DFT results

Formula & Symmetry & Functional & ΔH$_f$ [eV per atom] & measured \\
\hline
Lu$_4$Ca$_5$Ge$_{10}$ & Cmmm & r2SCAN meta-GGA & -0.73 & - \\
AgBi2Te4 & P-3m1 & r2SCAN+rVV10 & -0.17 & - \\
Pt$_2$Ni$_3$ & R$\bar{3}$m & r2SCAN meta-GGA & 0.00 & - \\
Ta2O5 & P6/mmm & r2SCAN meta-GGA & -2.95 & Ta2O5 (phase not stated): formation enthalpy -2100 kJ/mol, or -3.1 eV/atom (298 K) \\
PbZr$_{16}$C$_8$Te$_7$ & P$\bar{6}$m2 & r2SCAN meta-GGA & -0.99 & - \\
BePd & Pnma & r2SCAN meta-GGA & -0.58 & - \\
Ga$_3$Zr$_5$ & P6$_3$/mcm & r2SCAN meta-GGA & -0.58 & - \\
Pd2AuCd & P4/mmm & r2SCAN meta-GGA & -0.35 & - \\